Simulation summary

Calculations on Co1 Ge2 Ni2 Pt1 in P4mm with r²SCAN (remark: doubtful: a missing or small moment may come from starting with too little spin, or none) yield a ΔH_f of -0.20 eV per atom.

With PBEsol, we obtain for Cu3Co4Ni5 in Pmm2 (at 10 GPa) a total magnetic moment per atom of 0.76 μ_B/atom.

With r²SCAN, we obtain for Mg1 Ru2 Sc1 Zr2 in I4mm a ΔH_f of -0.47 eV per atom.

With LDA, we obtain for S1 Se3 Ti1 Zr1 in Pm (+1.5% [001] uniaxial strain) a DOS within ~0.2 eV of E_F of 0.158 states/eV per atom.

Calculations on C4H10N2O2 in Pnma (+1.6% biaxial strain in the (100) plane, other dimensions held) with r2SCAN+D3(BJ) yield a computed smallest valence-to-conduction band gap at the same k-point of 4.790 eV.

Calculations on ordered Ge₀.₈₇₅Si₀.₁₂₅ in P-4m2 (+1% [100] uniaxial strain) with r²SCAN yield an atomic volume of 22.5 Å³ per atom.

Calculations on Au3 Zr5 in P4/mmm with LDA yield an atomic volume of 19.7 Å³ per atom.

Calculations on Cd1 Mg2 Te4 Zn1 in I-42m ((001)-plane biaxial strain: -1%) with r²SCAN yield an atomic volume of 32.5 Å³ per atom.